formula, symmetry, method, remark, bulk modulus K [GPa]
Sr2Ba2P2O, I4/mmm, MACE-MPA-0 (machine-learned potential), -, 49
AlCaPO, P63mc, DFT (PBEsol), -, 81
CdZn5Se2Te4, P3m1, PET-OMAD-S (machine-learned potential), -, 50
B2NP, R3m, HSE06 hybrid DFT, -, 234
Li2GeN2, I4/mmm, AM05, -, 42
Ga2Al2PBi3, Amm2, DFT (PBEsol), -, 48
ordered HfTa0.5Nb0.5Ge, P-4m2, DFT (PBEsol), -, 167
Ba3Ga2O6, I4/mmm, PET-MAD-S 1.6 (machine-learned potential), -, 104
YGe2NbO8, I-4, PET-MAD-S 1.6+D3(BJ) (machine-learned potential), -, 207
AlWO4, P21/c, DFT (PBEsol), -, 235
Co6RuFe2La3, C2/m, SevenNet-0 (machine-learned potential), -, 87
ordered BeCdS0.5Te1.5, Pmm2, DFT (PBEsol), -, 55
Pt3RhHf2, P4mm, HISS, -, 206
CdPtTaLi, F-43m, PET-OMat-S (machine-learned potential), -, 147
caesium tellurate (Cs2TeO4), I-42m, DFT-LDA, -, 17
MgRbH2F, P4/mmm, CAM-B3LYP, -, 47
RuLa2NaO6, C2/m, HSEsol, not the ground state, 110
In3PAs2, Pmm2, PET-OMat-S+D3(BJ) (machine-learned potential), -, 57
GaCoRuHf, F-43m, HSE06 hybrid DFT, -, 208
Ag3Nb, P4/nmm, DFT (PBEsol), -, 131
Pb2BaBr5Cl, Cm, PET-OMat-S (machine-learned potential), -, 17
ZrWS4, P-6m2, rVV10, -, 51
W3Ti2CN4, P3m1, PET-OMat-S (machine-learned potential), -, 317
W2NbZrC2, Pm, DFT (PBEsol), -, 248